Simulation summary

## InZn2AgTe4 (No. 121)
a search for surface states (r²SCAN+rVV10) results
remark: may differ on a face or cut of like energy
calculated energy depth to which empty surface states extend into the bandgap: 0.00 eV
calculated in-gap extent of occupied surface states above the bulk VBM: 0.05 eV
calculated portion of the bandgap spanned by surface states: 0.05 eV

## AlInCu2SeS3 (No. 1)
a search for surface states (r²SCAN) results
remark: may differ on a face or cut of like energy
calculated energy depth to which empty surface states extend into the bandgap: 0.00 eV
calculated in-gap extent of occupied surface states above the bulk VBM: 0.00 eV
calculated portion of the bandgap spanned by surface states: 0.00 eV

## LN-type SnZnO3
a search for surface states (r²SCAN) results
calculated energy depth to which empty surface states extend into the bandgap: 0.02 eV
calculated in-gap extent of occupied surface states above the bulk VBM: 0.57 eV
calculated portion of the bandgap spanned by surface states: 0.59 eV

## chalcopyrite ZnGeP2 (No. 122)
a search for surface states (r²SCAN) results
remark: may differ on a face or cut of like energy
calculated energy depth to which empty surface states extend into the bandgap: 0.67 eV
calculated in-gap extent of occupied surface states above the bulk VBM: 0.00 eV
calculated portion of the bandgap spanned by surface states: 0.67 eV